First-principles data

formula	space group	system	theory	remark	result
a-InGaZnO (In:Ga:Zn = 4:2:3)	-	O atom (bonded to 2 In, 1 Ga and 1 Zn; to 2 In and 1 Zn without the defect; 3.06 Å from the defect) at an O vacancy holding two H (charge +2; as one H on metal and a hydroxyl; the missing O was bonded to 4 In; nearest metals In at 2.1 Å, In at 2.3 Å, In at 2.6 Å, In at 2.6 Å and In at 3.3 Å)	r²SCAN	not checked against measurements; a learned potential made the glass; without the cell's charged background, about 0.2 eV higher per unit of positive charge; with the core hole its sign may differ	ΔEB(O 1s, initial state) with respect to the pristine-film O average -0.12 eV; initial-state contribution to the O 1s binding energy shift, referenced to the same atom with no defect present 0.38 eV
beta-silicon nitride	-	defect pair of C incorporated on the Si sublattice and a H interstitial, total spin moment of 1 μB in the 0 charge state and 0 μB in the -1 charge state, with a metastable structure in the 0 charge state	r²SCAN	it has rearranged away from the named sites; one charge is never the lowest (negative U)	configuration-coordinate difference ΔQ between the q = 0 and q = -1 equilibrium geometries 1.01 amu^½ Å; maximum displacement of any atom between the q = 0 and q = -1 geometries 0.11 Å
initially clean anatase TiO2(101) after substitution of 1.7 O atoms per nm², each by 2 Cl	-	reaction O(surface) + Cl2(g) → 2 Cl(surface) + 1/2 O2(g), surface area of 1.16 nm² per cell	HSE06//r2SCAN+rVV10	not checked against measurements	coverage-averaged reaction energy, 0 → this coverage -0.05 eV
the gas-phase dissociative electron attachment e⁻ + IrI(CO) → Ir(CO)⁻ + I	-	-	r2SCAN-D4//ωB97X-D3(BJ)	not checked against measurements; a ground state's spin is unsure	thermodynamic threshold (T = 0 K) 1.17 eV
isolated system of one neutral hydrogen atom and one neutral cesium atom	-	most stable electronic state found, E = 0 for the dissociated atoms	scalar-relativistic r2SCAN	not checked against measurements	pair interaction energy at an interatomic distance of 0.25 Å 736.0 eV; pair interaction energy at an interatomic distance of 0.3 Å 497.0 eV; pair interaction energy at an interatomic distance of 0.35 Å 348.4 eV; pair interaction energy at an interatomic distance of 0.4 Å 253.5 eV; pair interaction energy at an interatomic distance of 0.45 Å 190.8 eV; pair interaction energy at an interatomic distance of 0.5 Å 147.1 eV
AlHI2 adsorbed on Cu(111)	-	-	rev-vdW-DF2	-	minimum bond length from adsorbed-species aluminum to surface copper 2.49 Å; minimum bond length from adsorbed-species iodine to surface copper 2.75 Å; Al–H bond length in the adsorbate 1.59 Å; longest Al–I bond in the adsorbed species 2.97 Å
a-HfO2-coated a-SiO2	-	O vacancy (charge +1; spin moment 1 μB; 5.5 Å into the amorphous HfO2 from the interface; nearest its centre are Hf at 2.1 Å, Hf at 2.2 Å and O at 2.2 Å) in a stack	PBEsol on HSE06 geometries	atoms' shifts narrowly missed their lab check; one small model of the interface	initial-state O 1s BE with the defect minus that without it, for one atom 3.6 Å from the defect center 0.26 eV; initial-state O 1s BE with the defect minus that without it, for one atom 3.7 Å from the defect center 0.21 eV; initial-state O 1s BE with the defect minus that without it, for one atom 3.8 Å from the defect center 0.33 eV; initial-state Hf 4f BE with the defect minus that without it, for one atom 3.8 Å from the defect center 0.20 eV
hafnium oxide	Pca21	Al incorporated on the Hf sublattice, charge +1, spin 1, about C1 symmetry, nucleus: O with 1 Al at 2.02 Å and 2 Hf at 2.16 to 2.31 Å, with the most spin, mean of 2 alike	HSE	a lower, rearranged state exists; the electron may be partly the host's own	oxygen-17 hyperfine interaction tensor eigenvalue closest to zero 35.8 MHz; principal component of A(¹⁷O) with the second-largest magnitude 37.1 MHz; largest-magnitude principal value of the ¹⁷O hyperfine tensor -147 MHz; core contribution to the ¹⁷O Fermi contact term 52.7 MHz
dimolybdenum carbide	Pbcn	interstitial H diffusion, rate-limiting transition state for 3D diffusion, H with 4 Mo and 3 C neighbors	r²SCAN	-	H Bader charge -0.40 e; volume of the H atom's Bader basin 3.2 Å^3
the gas-phase dissociative ionization e⁻ + PH(iPr) → P(iPr)⁺ (rearranged) + H + 2 e⁻	-	-	r2SCAN-D4//ωB97X-D3(BJ)	not checked against measurements	thermodynamic threshold (T = 0 K) 11.09 eV
Ti-terminated rock-salt TiN(111) / MnP-type NiSi(010) junction	-	written bottom/top, 15:4 surface unit cells matched, mismatch strain up to 3%, each crystal twisted by 6° from the previous one (close-packed rows)	RPBE	the same calculation in r2SCAN missed its lab check; an idealized interface	work of adhesion between TiN (bottom) and NiSi (top) 3.58 J m⁻²
Cu_Si defect in the topmost plane of the Si-terminated (021) surface of ZrSi2	-	axes c < a < b	BEEF-vdW on rescaled rev-vdW-DF2 geometries	the same calculation in rev-vdW-DF2 missed its lab check on pure metals; reference state: run without spin, though it may be magnetic	ΔE_seg (this site minus the equivalent site at 5.6 Å depth) 0.00 eV
uncharged aqueous species [CuBr(H2O)3]	-	distorted tetrahedral, singlet	B3LYP-D4/C-PCM with no outer waters	-	highest harmonic vibrational frequency 3838 cm^-1
O-Ru(PhEt)(Et-chd·H)* on a-SiO2 (4.1 OH per nm²), formed by reaction of Ru(PhEt)(Et-chd) with O-H*	-	H2 adsorbed, A = 1.45 nm² per cell	transition-state theory on optB88-vdW//r2SCAN+rVV10	not checked against measurements; one patch of a glass that a learned potential made; the precursor's own reaction is doubtful; the slab has a lower form	log10[k_des,mol (s⁻¹)] at 150 °C 12.9; log10[k_des,mol (s⁻¹)] at 250 °C 12.9; log10[k_des,mol (s⁻¹)] at 350 °C 13.0; log10[k_des,mol (s⁻¹)] at 450 °C 12.9
F⁻ formation from gaseous WSF4 by electron-induced ion-pair dissociation, leaving WSF3⁺	-	-	PBE0-D3(BJ)//ωB97X-D3(BJ)	not checked against measurements	thermodynamic threshold (T = 0 K) 10.10 eV
amorphous InGaZnO4	-	O atom (neighbours Ga at 1.89 Å (which has 4 O), Zn at 1.98 Å (4 O), Zn at 2.15 Å (5 O); H at 2.23 Å; 2.23 Å from the defect) with the most spin in its sphere at interstitial H (charge 0; as H on metal; nearest metals Zn at 1.7 Å, Ga at 2.2 Å, Zn at 2.8 Å, Ga at 2.8 Å and Ga at 3.0 Å)	r²SCAN	a learned potential made the glass; this form is never the stable one in HSE06	integrated s spin density within the atom's PAW sphere 0.007 electrons; p-electron spin moment of the atom within its PAW sphere 0.228 electrons
first transition state in the aqueous cleavage of the Ti-N bond of Ti(NH2)3-NHTi(NH2)3 (a cluster model of a nitrogen-rich nitride of Ti) by HF	-	3 further explicit waters, etchant at 1 mol/L, a path on which the metal first binds the new group; at this point: Ti-F forms	B3LYP-D4/C-PCM	-	d(Ti–N) for the bond to the leaving group 2.143 Å; imaginary frequency (absolute value) 78 cm^-1; titanium–fluorine separation along the forming bond 3.035 Å; angle of the bond being formed to the leaving-group bond 90 deg
amorphous gallium zinc oxide (2:1 Ga:Zn) with one O replaced by N	-	at the oxygen site whose three bonds to gallium measured 1.84, 1.86 and 1.87 Å before defect formation	DD-PBE0	a learned potential made the glass; not checked against measurements, and a related check on crystals missed; one site in one model	ΔE_rxn of O vacancy filling (½N2 reference, charge 0 → -1, EF = EC, negative when favored) -2.10 eV; ΔE_rxn of O vacancy filling (½N2 reference, charge +2 → -1, EF = EC, negative when favored) -4.95 eV
vanadium disilicide(11-21) surface	P6222	outer planes as cut: VSi2/Si/VSi/VSi2 at depths of 0.0/0.3/0.4/1.8 Å	rev-vdW-DF2	not checked against measurements	E_surf 2.74 J m⁻²
amorphous In2O3	-	In atom (bonded to 6 O; 2.87 Å from the defect) at interstitial H (charge -1; as a hydroxyl; nearest metals In at 2.9 Å, In at 2.9 Å, In at 2.9 Å, In at 3.0 Å and In at 3.0 Å)	LAK on r2SCAN geometries	such values missed their lab check, which had only other elements; a learned potential made the glass; it may ionize in a larger cell; metals trap two of the electrons, and in HSE06 such forms are almost never as stable as charge +1; includes a lasting rearrangement of the glass	QCC C_Q for In-115 210 MHz
Re⁺ production from gas-phase ReO⁺ by loss of atomic oxygen	-	-	ωB97M-V//ωB97X-D3(BJ)	not checked against measurements; a ground state's spin is unsure	0 K dissociation energy 4.38 eV
gas-phase reaction WCl5 + HOSiH2OSiH2OH → W(OSiH2OSiH2OH)Cl4 + HCl	-	second reactant: a molecular model of a pair of neighbouring silanols; surface modeled: silica	ωB97X-D3(BJ)	-	length of the new hydrogen–chlorine bond in the second reaction product 1.28 Å; second-product Mayer bond order for the newly created H–Cl bond 0.99
a-Al2O3 with an OH site density of 7.2 sites/nm²	-	Mo(CO)6 adsorbed on a full inhibitor layer of aniline (bound by aniline + OH* → C6H6N* + H2O; 4.5 per nm²), less one molecule per cell,, A = 1.11 nm² per cell	transition-state theory on ωB97M-V//r2SCAN+rVV10	not checked against measurements; one patch of a glass that a learned potential made; the slab has a lower form; with estimated vibrations	Arrhenius E_des for intact molecular desorption at 250 °C 0.39 eV; log10[k_des,mol (s⁻¹)] at 150 °C 11.8; log10[k_des,mol (s⁻¹)] at 250 °C 12.7
near-interfacial V_O defect with one S atom added, a-SiO2 on a-InGaZnO4, model #2	-	0.5 Å into the a-InGaZnO4 from interface 1	HSE	one site in one model; includes a wider rearrangement of the stack; this method missed its lab check	(+2/0) charge transition level above the VBM of amorphous InGaZnO4 1.37 eV